LAK on r²SCAN geometries gives a metal with a share of the trapped electrons at an O vacancy (charge 0) in melt-quenched amorphous InGaZnO4 (quench rate 3 K/ps) (remark: such values missed their lab check; a learned potential made the glass) a magnitude of the ⁷¹Ga quadrupole coupling constant C_Q, averaged over 19 sites where the metal is Ga of 22.8 MHz, a minimum absolute ⁷¹Ga quadrupolar coupling constant C_Q among 19 sites where that atom is Ga of 11.5 MHz, a largest magnitude of the ⁷¹Ga quadrupole coupling constant C_Q over 19 sites where the metal is Ga of 49.2 MHz and a std. dev. (1σ) of abs(C_Q) for ⁷¹Ga over 19 sites where the atom is Ga of 8.9 MHz.